Computed values

1. BaAg3Cd2 (P6/mmm): r²SCAN formation energy -0.22 eV per atom
2. AlGeTe (R-3m): r2SCANh formation energy -0.38 eV per atom
3. LaPdSb (P63/mmc): r²SCAN formation energy -1.27 eV per atom
4. La3Pt8Ga3 (Immm): r2SCAN+rVV10 formation energy -0.91 eV per atom
5. Sc6N5 (C2/m): r²SCAN formation energy -2.00 eV per atom
6. RhAsSe (P2_13): r2SCAN+rVV10 formation energy -0.68 eV per atom
7. Ba15PbZr4Ti12O48 (Cm), no spin: HSE06 formation energy -3.22 eV per atom
8. Fe29InO40 (I-4): r2SCAN+U formation energy -1.65 eV per atom
9. PbSn15S32 (R-3m): r2SCANh formation energy -0.46 eV per atom
10. La4CoIn (C2/m): LDA formation energy -0.27 eV per atom
11. Cu16Mo7O32Te (I222): r2SCANh formation energy -1.26 eV per atom
12. Hg12Cd11TiO24 (C2/m): r²SCAN formation energy -0.95 eV per atom